{"compound": "In(CH3)3 adsorbed on the clean GaSb(110) surface", "system": "coverage 0.63 per nm², reacted: split into InC2H6 (on Sb) and CH3 (on Ga), 1 In-C bond opened", "method": "r2SCAN+rVV10", "d_min(In_ads-Sb_surf) [Å]": 2.82, "d_min(C_ads-Ga_surf) [Å]": 1.98}